{"formula": "orthorhombic plumbous fluoride", "case": "+1.2% biaxial strain in the (001) plane", "xc": "vdW-DF-cx", "CBM effective mass [m₀]": 0.89}
{"formula": "Cs2Sr2Cl3Br3", "sg": "P-4m2", "xc": "PBEsol+D3", "CBM effective mass [m₀]": 0.37}
{"formula": "B2Te3", "sg": "R-3c", "xc": "r²SCAN+rVV10", "CBM effective mass [m₀]": 0.21}
{"formula": "ZnMg2CdS3Se", "sg": "Cm", "case": "+2.4% biaxial strain in the (001) plane", "xc": "PBEsol", "CBM effective mass [m₀]": 0.18}
{"formula": "Al4Te2SeS", "sg": "Cm", "xc": "PBE+D3(BJ)", "CBM effective mass [m₀]": 0.34}
{"formula": "Sn3Ge5S4Se4", "case": "two-dimensional (2D) nanosheet, +1% biaxial strain in its plane", "xc": "LDA", "CBM effective mass [m₀]": 0.18}
{"formula": "Zr3SiO8", "sg": "P4/mmm", "xc": "PBE", "CBM effective mass [m₀]": 0.31}
{"formula": "SnHfSrPbO6", "sg": "Pmmm", "case": "at 3 GPa", "xc": "vdW-DF-cx", "CBM effective mass [m₀]": 0.48}
{"formula": "Sc2YAlN4 (scandium yttrium aluminum nitride)", "sg": "Cm", "xc": "PBEsol", "CBM effective mass [m₀]": 0.25}
{"formula": "Pb3S2Te", "sg": "I4/mmm", "xc": "r²SCAN+rVV10", "CBM effective mass [m₀]": 0.18}
{"formula": "SrPbSn2O6", "sg": "P4/mmm", "xc": "r2SCAN", "CBM effective mass [m₀]": 0.23}
{"formula": "LiKH2S2", "sg": "P-4m2", "case": "at 4 GPa", "xc": "BLYP", "CBM effective mass [m₀]": 0.46}
{"formula": "Sn4Se3S5", "sg": "Cm", "xc": "PBEsol+D3(BJ)-ATM", "CBM effective mass [m₀]": 0.28}
{"formula": "Sc2O3", "sg": "C2/m", "case": "-3.6% uniaxial strain along [001], other dimensions held", "xc": "PBEsol", "CBM effective mass [m₀]": 3.05}
{"formula": "Ba4Hf3ZrS12 (barium hafnium zirconium sulfide)", "sg": "P-1", "case": "-1% uniaxial strain along [001]", "xc": "r2SCAN", "CBM effective mass [m₀]": 0.32}
{"formula": "MgZn3O4", "sg": "Pmm2", "case": "+1.6% uniaxial strain along [100], other dimensions held", "xc": "PBE+U", "CBM effective mass [m₀]": 0.25}
{"formula": "Ga2TiO5 (gallium titanium oxide)", "sg": "C2/c", "case": "-0.8% uniaxial strain along [010]", "xc": "PBE", "CBM effective mass [m₀]": 1.25}
{"formula": "Al8AsPSb6", "sg": "Amm2", "xc": "r2SCAN", "CBM effective mass [m₀]": 0.24}
{"formula": "SnMg3Ge2Si2N8", "sg": "P1", "xc": "mBJ", "remark": "doubtful", "CBM effective mass [m₀]": 1.48}
{"formula": "CdGeO3", "sg": "R-3c", "case": "-2% biaxial strain in the (0001) plane", "xc": "WC", "CBM effective mass [m₀]": 0.19}
{"formula": "tetragonal copper tetraiodomercurate", "case": "-2.4% biaxial strain in the (100) plane", "xc": "PBEsol", "CBM effective mass [m₀]": 0.16}
{"formula": "Zr7P4O8", "sg": "P-1", "xc": "PBEsol", "CBM effective mass [m₀]": 1.09}
{"formula": "LuScF6 (lutetium scandium fluoride)", "sg": "P-3m1", "xc": "PBEsol", "remark": "doubtful", "CBM effective mass [m₀]": 6.54}
{"formula": "CdMnTi2O6 (cadmium manganese titanium oxide)", "sg": "R3", "xc": "PBE+U", "remark": "doubtful", "CBM effective mass [m₀]": 2.60}
{"formula": "BaSrTi2O6 (BST 50/50)", "sg": "P4/mmm", "case": "+1% uniaxial strain along [001], other dimensions held", "xc": "PBEsol", "CBM effective mass [m₀]": 0.56}
{"formula": "LiAgF2 (lithium silver fluoride)", "sg": "Cm", "case": "-0.8% uniaxial strain along [100]", "xc": "AM05", "CBM effective mass [m₀]": 0.75}
{"formula": "stishovite (silicon(IV) oxide)", "sg": "P4_2/mnm", "xc": "optB88-vdW", "CBM effective mass [m₀]": 0.44, "experimental value": "SiO2 (amorphous): electron mass = 0.5 m_e (film, tunnelling effective mass, thermally grown thin oxide, Fowler-Nordheim tunnelling)"}
{"formula": "Zn5BeS5Te", "sg": "P3m1", "xc": "PBE", "CBM effective mass [m₀]": 0.18}
{"formula": "InSb3S6", "sg": "R3m", "case": "+2.25% shear strain between [11-20] and [1-100]", "xc": "vdW-DF-C09", "CBM effective mass [m₀]": 0.23}
{"formula": "Cu3In2AlO6 (copper indium aluminum oxide)", "sg": "C2/m", "case": "+3% biaxial strain in the (010) plane", "xc": "PBE", "CBM effective mass [m₀]": 0.48}
{"formula": "HfWO5 (hafnium tungsten oxide)", "sg": "Pmm2", "case": "+2% biaxial strain in the (001) plane, other dimensions held", "xc": "PBEsol", "remark": "doubtful: the gap is so narrow that the bands may be inverted", "CBM effective mass [m₀]": 0.77}
{"formula": "GeSi4C5", "sg": "I-4", "xc": "GFN1-xTB (tight binding)", "remark": "doubtful", "CBM effective mass [m₀]": 0.41}